{"formula": "K2(HCO3)F·H2O", "sg": "P2_1/m", "case": "electrons in the conduction band", "xc": "r2SCAN with spin–orbit coupling", "thermopower at 300 K for a doping level of 1e+18 cm⁻³ [uV/K]": -429, "thermopower at 300 K for a doping level of 1e+19 cm⁻³ [uV/K]": -236, "thermopower at 300 K for a doping level of 1e+20 cm⁻³ [uV/K]": -81}